LC-ωPBE gives a Ga dangling bond (backed by three N) near the interface of SiO2 on the polar faces of Al0.25Ga0.75N (0.6 Å into the Al0.25Ga0.75N from interface 1, the metal face, (0001), of Al0.25Ga0.75N against SiO2, total charge 0, reaction: among the atoms of Ga• + NH3, a step that breaks N-H and forms Ga-H) (remark: one path at one site in one model; not checked against measurements) a reaction energy, ΔE of 1.38 eV.

r2SCAN+rVV10 gives the band of the bend of OH bonded to Al, Ga and In (the lower in wavenumber of 2 such; one mode per cell) at the reacting site after the step O-H* + O-AlMe2* → (O)2AlMe* + CH4 (earlier: AlMe3 monomer binds at O-H and loses Me as CH4) on amorphous InGaZnO₄ slab bearing 6.9 OH per square nanometer of surface (1.2 nm² cell) (remark: not checked against measurements; one small patch, and a learned potential made the glass; noisy force constants; the product may have lower forms) an out-of-plane IR intensity per cell of 1.4 km/mol.

RPBE on rescaled PBEsol geometries predicts that the solute Co on the (111) surface of Ir (Fm3̄m, cubic) (unreconstructed, with the B step (close-packed, with a triangular microfacet), on the vicinal (332) surface with terraces 12.5 Å wide, one Co per 8.1 Å of step, with Co attached to the step as an adatom) has a μ(Co) of 2.0 Bohr magnetons.

HSE06 on r2SCAN geometries predicts that an O atom (bonded to 4 Zn at 1.89 to 2.18 Å) in amorphous indium-zinc oxide (1:5 In:Zn) (defect-free, quenched sample 4) (remark: such values missed their lab check; a learned potential made the glass) has a ¹⁷O C_Q of -2.22 MHz.

r2SCAN+rVV10 on rescaled rev-vdW-DF2 geometries gives Ga in place of one Si atom in the top plane of the Si-terminated ZrSi2(021) surface (axes c < a < b) (remark: the same calculation in rev-vdW-DF2 missed its lab check on pure metals) an E_form(Ga_Si) with respect to GaH₃(g) − 3/2 H₂(g) and solid Si of -1.36 eV and a ΔE_seg (this site minus the equivalent site at 5.6 Å depth) of -0.01 eV.

r2SCAN+rVV10 gives polar orthorhombic ZrO₂ (space group Pca2_1) with 9.38% of the cations replaced by La and 9.38% by V (stress-free, one quasi-random Zr26La3V3O64 cell, single domain, axis 1 the long one and 3 along the polarization as counted from fluorite) (remark: the polar phase is strongly distorted) an electronic (clamped-ion) part of the piezoelectric coefficient e33 of 0.48 C/m², an e33 (internal-strain contribution) of -2.17 C/m² and a C33 at fixed internal atomic coordinates of 405 GPa.

transition-state theory on RPBE-D3(0) on r2SCAN+rVV10 geometries predicts that one Cl atom on free-standing graphene with a divacancy whose 4 rim atoms are replaced by N and O in turn (remark: not checked against measurements; bonds of the sheet break open; the atom probably desorbs more easily than it passes; rough, by a factor of ten or more; no tunnelling) has a log10 of the jump frequency in s⁻¹ from the landing site over the through-membrane barrier at 25 °C of -26.4 and a log10 of the jump frequency in s⁻¹ from the landing site over the through-membrane barrier at 400 °C of -4.9.

r2SCAN+rVV10 with HSE06 band edges gives Ni substituting for Mg (NiMg) in MgZnSe₂ (P4̄m2, tetragonal) (an ordered alloy) (remark: such peaks were too low in GaN; this method missed its lab check on levels) a vertical emission energy for radiative hole capture by the -1 state of 2.04 eV.